Calculated properties

Calculations on YInB2N4 in P2/m, No. 10 with GGA-PBEsol (remark: doubtful) yield a harmonic average of the effective mass of holes over crystal directions of 0.737 m₀.